{"compound": "C vacancy near the interface of SiO2 on 4H-SiC(11-20)", "system": "in 4H-SiC, 5.3 Å from interface 2, site coordinated by 4 Si", "method": "HSE", "remark": "one site in one model; this method missed its lab check", "effective correlation energy U (charge +1) [eV]": 0.05, "effective correlation energy U (charge 0) [eV]": 1.22, "effective correlation energy U (charge -1) [eV]": -0.04}
{"compound": "interstitial oxygen in low-density amorphous InGaZnO4 (5.24 g/cm³)", "system": "peroxide site, bond lengths at q = 0: O–In 2.14 and 2.15 Å on one end, O–Zn 2.04 Å and O–In 2.28 Å on the other", "method": "HISS", "remark": "a learned potential made the glass; not checked against measurements, and a related check on crystals missed; a single hole may be bound too weakly; one site in one model; includes a lasting rearrangement of the glass", "effective correlation energy U [eV]": -1.15}
{"compound": "Ge vacancy near the interface of pseudomorphic Si0.75Ge0.25 on Si(001)", "system": "depth in Si0.75Ge0.25 = 7.6 Å relative to interface 1, first-shell neighbours 2×Ge, 2×Si", "method": "HISS", "remark": "one site in one model; a nearby site is lower; a lower state of another sort isn't counted; the same calculation in HSE06 missed its lab check", "effective correlation energy U (charge -1) [eV]": 0.27}
{"compound": "N on O's site in amorphous In-Ga-Zn oxide (In:Ga:Zn = 1:1:4)", "system": "at an O site originally bonded to Zn at 1.97 Å, Zn at 1.97 Å, In at 2.08 Å, In at 2.48 Å", "method": "HISS", "remark": "a learned potential made the glass; not checked against measurements, and a related check on crystals missed; a single hole may be bound too weakly; one site in one model", "effective correlation energy U [eV]": 0.15}
{"compound": "V_N near the Al2O3/GaN(0001) interface", "system": "4.1 Å into GaN from interface 1, Ga-face GaN (0001) / Al2O3, 4-fold Ga coordination", "method": "r²SCAN", "remark": "one site in one model; the same calculation in HSE06 missed its lab check", "effective correlation energy U (charge +2) [eV]": -0.02, "effective correlation energy U (charge +1) [eV]": 2.37, "effective correlation energy U (charge 0) [eV]": 0.16}
{"compound": "missing O atom near the interface of amorphous Al2O3 with amorphous InGaZnO4", "system": "site with 2 Al and 2 In neighbors in amorphous Al2O3, 0.4 Å away from interface 2", "method": "TASK", "remark": "one site in one model; includes a wider rearrangement of the stack; not converged with the cell's size; an unsure charge correction; a lower structure may be missing; the same calculation in HSE06 missed its lab check", "effective correlation energy U (charge +1) [eV]": -1.52}
{"compound": "V_O near the interface of amorphous SiO2 deposited on monolayer MoS2", "system": "layer: amorphous SiO2, distance from interface 1: 1.8 Å, bonded atoms: 2 Si", "method": "HSE06+D3(BJ)", "remark": "one site in one model; includes a wider rearrangement of the stack; not converged with the cell's size; this method missed its lab check", "effective correlation energy U (charge +1) [eV]": -1.81}
{"compound": "O_i in a-In-Ga-Zn-O (In:Ga:Zn = 3:1:2)", "system": "at a site where it rests at charge 0 as a peroxide ion, with O bonded to Zn at 2.02 Å, and O bonded to Zn at 1.93 Å, Ga at 1.98 Å, In at 2.39 Å", "method": "HSE06 (relaxed in HSE06)", "remark": "a learned potential made the glass; not checked against measurements, and a related check on crystals missed; one site in one model", "effective correlation energy U [eV]": -0.27}
{"compound": "substitutional N on the O site in amorphous In-Zn-O (In:Zn = 1:2)", "system": "O site originally coordinated by three Zn at 1.92, 1.99 and 2.06 Å and one In at 2.28 Å", "method": "HSE06 (relaxed in HSE06)", "remark": "a learned potential made the glass; not checked against measurements, and a related check on crystals missed; one site in one model", "effective correlation energy U [eV]": -0.38}
{"compound": "interstitial O2 molecule in a-GaZnO with Ga:Zn = 1:2", "system": "site next to a void, relaxing at q = 0 to triplet O2 with no O–metal bonds", "method": "DD-PBE0", "remark": "a learned potential made the glass; not checked against measurements, and a related check on crystals missed; one site in one model", "effective correlation energy U [eV]": -0.12}
{"compound": "O vacancy near the interface of the (001) face of monoclinic HfO2 on amorphous SiO2", "system": "5.9 Å from interface 1 on the m-HfO2 side, 3-fold Hf-coordinated site", "method": "HSE", "remark": "one site in one model; this method missed its lab check", "effective correlation energy U (charge +1) [eV]": 0.48, "effective correlation energy U (charge 0) [eV]": 1.38, "effective correlation energy U (charge -1) [eV]": 0.14}
{"compound": "N on O's site in amorphous In-Ga-Zn oxide (In:Ga:Zn = 3:2:1)", "system": "at an O site originally bonded to Zn at 2.01 Å, In at 2.04 Å, In at 2.10 Å", "method": "HSE", "remark": "a learned potential made the glass; not checked against measurements, and a related check on crystals missed; a single hole may be bound too weakly; one site in one model", "effective correlation energy U [eV]": -0.38}
{"compound": "a-InGaZnO (In:Ga:Zn = 10:1:1) with one O atom replaced by N", "system": "O site originally coordinated by Ga (1.87 Å) and two In (2.19 and 2.31 Å)", "method": "HSE", "remark": "a learned potential made the glass; not checked against measurements, and a related check on crystals missed; a single hole may be bound too weakly; one site in one model", "effective correlation energy U [eV]": 0.65}
{"compound": "O_i in a-In-Ga-Zn-O (In:Ga:Zn = 2:1:2)", "system": "site forming a peroxide in charge state 0, one O bonded to Zn (2.00 Å) and In (2.14 Å), the other to Zn (1.93 Å) and In (2.27 Å)", "method": "r²SCAN", "remark": "a learned potential made the glass; not checked against measurements, and a related check on crystals missed; a single hole may be bound too weakly; one site in one model", "effective correlation energy U [eV]": -0.53}
{"compound": "an O vacancy near the interface of SiO2 on Si(001) (model 2)", "system": "5.2 Å into the amorphous SiO2 from interface 1, at a site bonded to 2 Si", "method": "r²SCAN", "remark": "one site in one model; the same calculation in HSE06 missed its lab check", "effective correlation energy U (charge +1) [eV]": -2.10}
{"compound": "O_i point defect near the interface of a-SiO2 on a-InGaZnO4", "system": "3.2 Å into the amorphous InGaZnO4 from interface 2, bonded to 2 In + 1 O at charge +1, bonded to 3 In + 1 Zn at charge -2", "method": "HSE", "remark": "one site in one model; includes a wider rearrangement of the stack; this method missed its lab check", "effective correlation energy U (charge 0) [eV]": 1.57, "effective correlation energy U (charge -1) [eV]": -1.52}